compound; symmetry; case; functional; remark; result
2×1-reconstructed (100) face of silicon with one hydrogen atom chemisorbed on every dimer atom; -; band of the symmetric C-H stretch of CH3 bonded to C (one mode per cell) at the reacting site after the step Si-H* + Si(nPr)Cl3 → Si-Si(nPr)Cl2* + HCl, simulation cell of 1.2 nm²; r²SCAN+rVV10; the product may have lower forms; "ω_harm 3013 cm⁻¹; anharmonic wavenumber estimated from a Morse potential 2883 cm⁻¹; harmonic frequency ω of the deuterated analog (D for H) 2164 cm⁻¹"
La on Zr's site in a stack of monoclinic ZrO2(010) between TiN(001) electrodes; -; N = 9.2×10¹³ cm⁻², 2.7 Å from the electrode's outermost plane at interface 1, site with 1 N and 6 O bonds; DFT (PBEsol); "one site in one model; not checked against measurements"; defect formation energy with E_F fixed at the electrode's Fermi level and bulk dhcp La and hcp Zr as reservoirs -0.36 eV
gas-phase reaction WO2Cl2 + SiH4 → WO2HCl + SiH3Cl; -; -; r²SCAN-D4//PBE0-D3(BJ); not checked against measurements; single-step enthalpy of the transition state relative to separated reactants at 298 K 102.3 kJ mol⁻¹
gas-phase ion-pair dissociation e⁻ + SnHF → SnF⁺ + H⁻ + e⁻; -; -; CCSD(T)//ωB97X-D3(BJ); not checked against measurements; thermochemical threshold at 0 K 9.08 eV
α-cristobalite SiO2(101) at a surface fluorine density of 4.9 nm⁻²; -; ligand transfer F* + AlCl3 → Cl* + AlFCl2, which hands Cl to a top Si atom (originally bonded to 3 O and 1 F), cell area 1.63 nm²; RPBE//r²SCAN+rVV10; "r2SCAN+rVV10 missed its lab check on barriers; a higher saddle may lie on the way"; "ΔE‡ relative to the adsorbed state 0.92 eV; relative energy of the transition state, with the separated reactants as zero 0.93 eV; E_a,rev (from the adsorbed products) 0.63 eV; overall barrier height with desorption, max(E_j − E_i) for state j after state i 0.93 eV"
amorphous HfO2 on an amorphous In2O3 substrate; -; "Hf atom (bonded to 8 O at 2.05 to 2.63 Å; 2.4 Å into the amorphous HfO2 from the interface) in a stack"; PBEsol ΔSCF on HSE06 geometries; "atoms' shifts narrowly missed their lab check; one small model of the interface; the frozen core made Hf's shifts 21% too large in test molecules"; "hafnium 4f binding energy minus its average over the interior of the amorphous HfO2 layer -0.43 eV; Hf 4f XPS shift (initial-state part, referenced to the average peak position inside the amorphous HfO2 film) -0.36 eV; screening contribution to the Hf 4f binding energy shift relative to the average in the amorphous HfO2 interior -0.07 eV"
3C-SiC; -; Sn_C; r²SCAN with HSE06 band edges; -; "most positive thermodynamically stable charge state 3 e; q_min (lowest stable charge state) 0.00 e"
zinc selenide ZnSe; F-43m; shear displacement of 1/2[1-10] across the (111) slip plane, shuffle set, n = 10×10²⁰ cm⁻³; PBEsol on r²SCAN geometries; not checked against measurements; unstable SFE with both in-plane and out-of-plane relaxation 532 mJ/m²
baddeleyite-type HfO2; -; N_i-N_i complex, charge -1, spin 1/2, about Ci symmetry, nucleus: O with 3 Hf at 2.06 to 2.11 Å and 1 N at 2.34 Å, 2.34 Å from the atom with the most spin, mean of 2 alike; PBEsol on HSE06 geometries; -; "isotropic part of the ¹⁷O hyperfine tensor -5.34 MHz; anisotropic part b of the ¹⁷O hyperfine interaction (A∥ = a_iso + 2b) -4.52 MHz; C_Q(¹⁷O) 1.91 MHz; integrated spin magnetization in the atom's Voronoi volume 0.031 electrons"
diffusion of the Sc vacancy along the Σ11 (113)[1-10] symmetric tilt grain boundary in L12 Al3Sc; -; -; RPBE; not checked against measurements; segregation energy referenced to the identical defect in bulk Al3Sc (negative values favor segregation) -0.50 eV
zinc-blende GaP; F-43m; Na on Ga's site, in the growth that favours it most, with chemical potentials relative to the elements of -0.58 eV for Na and -0.61 eV for Ga; r²SCAN with HSE06 band edges; "not converged with the cell's size; not checked against measurements"; defect formation energy ΔH_D,q (q = +2, E_F = E_V) 4.05 eV
ZrO2 (polar orthorhombic Pca2₁) doped with Zn on 3.12% of the cation sublattice and charge-balanced by vacancies on 1.56% of O sites; -; film orientation (001), biaxial strain -2%, alloy model: one Zr31ZnO63 SQS, domain state: single, tensor axes: 1 = long axis, 3 = P direction from the fluorite reference; DFT (r2SCAN); "not checked against measurements; functionals disagree widely"; effective thin-film piezoelectric coefficient d33,f (substrate-clamped, along the surface normal) -1.72 pm/V
free pair of neutral selenium and tungsten atoms; -; lowest unrestricted SCF solution located; scalar-relativistic CCSD(T); "less sure, as one determinant describes the pair poorly; unlike r2SCAN's"; "2M_S at R = 2 Å 2; 2M_S at R = 2.2 Å 2"
MoO((CH3)3CN) on Mo(321); -; -; rev-vdW-DF2; -; "sum of net atomic Bader charges over the adsorbate -1.46 e; ΔΦ upon adsorption (1 adsorbate per 1.11 nm²) -0.69 eV; highest unscaled harmonic adsorbate frequency ω_max 3006 cm⁻¹"
clean Pt(111); -; adsorbed product of the step RuO4 → RuO3* + O*, areal coverage of 0.94 per square nanometer; r²SCAN on r²SCAN+rVV10 geometries; "the program warned about the relaxation's electronic state; the product may have lower forms"; adsorbate-modified work function 6.02 eV
freestanding anatase (I41/amd) TiO2 (001) slab with 6 cation layers; -; -2% in-plane biaxial strain, unpassivated; HSE06 on r²SCAN+rVV10 geometries; not checked against measurements; "E_surf (mean of both faces, relative to the equally strained crystal) 1.0 J m-2; absolute vacuum-level difference between the two surfaces 0.00 eV"
interstitial N2 in amorphous In-Ga-O (In:Ga = 1:5); -; charge state 0, molecular N2, neither N atom bonded to a metal; DFT (r2SCAN); a learned potential made the glass; "interatomic distance in the N–N bond 1.096 Å; highest defect-mode frequency in the harmonic, fixed-host approximation 2374 cm⁻¹; mean atoms-in-molecules (AIM) charge of that nitrogen -0.03 e"
gaseous MnCl(CO)5⁺; -; doublet, cation of: pentacarbonylchloromanganese; ωB97X-D3(BJ); a ground state's spin is unsure; "Mn-Cl internuclear distance 2.215 Å; shortest Mn–C bond length (central atom to ligand) 1.964 Å; longest center-to-ligand Mn–C distance 1.982 Å; minimum bond angle θ(C–Mn–C) 86 °; largest angle subtended at Mn by two C atoms 174 °; smallest angle between Mn–C and Mn–Cl bonds at the same Mn atom 87 °"
As substituting for Si at the coincidence interface of C54 TiSi2(001) with two sheets of graphene; -; substituting for Si 1.9 Å from the interface plane, one solute atom per 0.59 nm², matched at 1:4 surface cells, rotated by 0.1°, graphene strained by -2.8% and -3.4%, with a the shortest axis and c the longest; r²SCAN+rVV10; "not checked against measurements; an idealized interface, with no sites tried inside the graphene"; energy change on moving the solute from a substitutional site in bulk TiSi2 to the segregation site -0.24 eV
bond scission of adsorbed SiH3Br that gives SiH2Br* and H* on tungsten (110); -; -; harmonic transition-state theory on RPBE//rev-vdW-DF2; it probably has a faster way to split; "log10 of the forward rate coefficient in s⁻¹ at 200 °C 12.9; log10 of the forward rate coefficient in s⁻¹ at 300 °C 12.9; log10 of the forward rate coefficient in s⁻¹ at 400 °C 12.9; log10 of the reverse rate constant in s⁻¹ at 300 °C, per site at unit coverages 9.2; log10 of the reactive sticking coefficient at 300 °C 0.0"
amorphous Ga-Zn oxide (Ga:Zn = 1:5); -; "Zn atom (with a share of the trapped electrons; neighbours O at 1.94, 2.00 and 2.16 Å; nearest metal Zn at 2.54 Å; 3.7 Å from the defect) at interstitial H (charge -1; as a hydroxyl; nearest metals Zn at 2.4 Å, Zn at 2.4 Å, Zn at 2.6 Å, Zn at 2.6 Å and Zn at 3.3 Å)"; LAK on r²SCAN geometries; "such values missed their lab check; a learned potential made the glass; it may ionize in a larger cell; metals trap two of the electrons, and in HSE06 such forms are almost never as stable as charge +1; includes a lasting rearrangement of the glass"; "zinc-67 quadrupolar coupling C_Q 19.2 MHz; electric field gradient asymmetry parameter 0.86"
aqueous oxidation of the Si-Ge bond of SiH2(GeH3)-GeH3 (a cluster model of SiGe) by peracetic acid with HF; -; 3 extra explicit H2O, preassociated etchant at 1 mol/L, concerted oxidation; ωB97M-V/SMD//B3LYP-D4; "this method missed its lab check; ωB97M-V's barriers for Ge and SiGe are far above those from measured etch rates"; "largest free energy barrier at 25 °C measured from the reactants or any preceding minimum 118.7 kJ mol⁻¹; log10 of the per-bond transition state theory rate in s⁻¹ at 25 °C with 1 M preformed etchant complex -8.0"
gaseous V(SH)3; -; name: tris(sulfanyl)vanadium; ωB97M-V//ωB97X-D3(BJ); the singlet is spin-contaminated, so the true gap is probably about twice this; triplet-to-singlet electronic energy change 0.46 eV
beta-Ga2O3; C2/m; interstitial C, charge +2; DFT (r2SCAN); such values missed their lab check, which had only other elements; "defect-induced change in the 2p binding energy of one gallium atom 2.0 Å from the center of the defect (initial-state model, relative to the perfect crystal) 0.87 eV; initial-state Ga 2p BE shift vs. pristine bulk (one atom at 2.8 Å from the defect center, lower-valued of 2 distinct environments there) 0.99 eV; initial-state Ga 2p core-level binding energy shift relative to the pristine crystal, averaged over 2 atoms at 2.8 Å from the defect center (higher value of 2 inequivalent site types at that distance) 1.19 eV; defect-induced change in the 2p binding energy of one gallium atom 3.0 Å from the center of the defect (initial-state model, relative to the perfect crystal) 0.66 eV; initial-state Ga 2p BE shift vs. pristine bulk (one atom at 3.2 Å from the defect center, lower-valued of 2 distinct environments there) 0.73 eV; initial-state chemical shift of the gallium 2p binding energy, referenced to the perfect lattice, for the atom with the higher value of 2 distinct kinds lying 3.2 Å from the centre of the defect 0.94 eV"